DD-r2SCAN predicts that a C_O center in hexagonal La₂O₃ (total magnetic moment 0 μB for q = +6 and 1 μB for q = +5, metastable configuration at q = +5) (remark: it has rearranged away from the named sites; one charge is never the lowest (negative U); an unsure charge correction; such values missed their lab check) has a vertical photoluminescence energy for electron capture at charge +6 of 1.34 eV and an E_abs for electron photoemission to the conduction band from q = +5 (vertical) of 3.70 eV.